## MgHg2Zn3Te6 in Pmm2, under 3 GPa
HLE17 results
reciprocal of the direction-averaged inverse hole effective mass: 0.277 m_e

## CuZnAlSe3 in Cm
DFT-PBEsol results
remark: doubtful
reciprocal of the direction-averaged inverse hole effective mass: 0.258 m_e